| compound | symmetry | case | method | remark | ΔE_f [eV/atom] |
|---|---|---|---|---|---|
| FeTa3S6 | P6_322 | spins ferromagnetic | r²SCAN | doubtful: it includes the strain energy of another functional's geometry | -1.12 |
| Nb2HfCN2 | P-3m1 | - | GGA-PBE | doubtful: it includes the strain energy of another functional's geometry | -1.12 |
| ordered Sn0.25Ge0.75 | P-6m2 | - | GGA-PBEsol | - | 0.05 |
| ordered In0.5Al0.5As0.5Sb0.5 | P3m1 | - | SCAN | doubtful: it includes the strain energy of another functional's geometry | -0.28 |